Simulation summary

Q: What does PBEsol ΔSCF on r2SCAN+rVV10 geometries give for a surface Mo atom (bonded to 10 Mo, and to 2 Cl of the adsorbate; 0.1 Å above the adsorbate-free surface's top heavy atom) beside the adsorbed product of the step MoCl3* → MoCl2* + Cl* (earlier: MoCl5 dissociates at its bond to Cl, then the fragment gives Cl to the face) on bare (110)-oriented molybdenum surface (surface coverage 0.89 nm⁻²) (remark: its lab check passed, but had no case like this; the product may have lower forms)?
A: The Mo 3d5/2 core-level binding energy relative to EF (calibrated against one experimental peak) is 227.83 eV and the ΔEB(Mo 3d5/2) relative to the substrate line is -0.07 eV.